crystal & functional & remark & Bader charge of Ge for the defect in charge state -1 [e] & net spin magnetic moment (q = -2) [μB] & nearest-neighbour Ge–Se distance in charge state -2 [Å] & Bader charge of Ge for the defect in charge state -2 [e] \\
\hline
free-standing 2H-MoSe2 monolayer with Ge at the Mo site & DFT-HSE06 & such sites, shapes and spins missed their lab check & 1.04 & 0.0 & 2.54 & 1.09 \\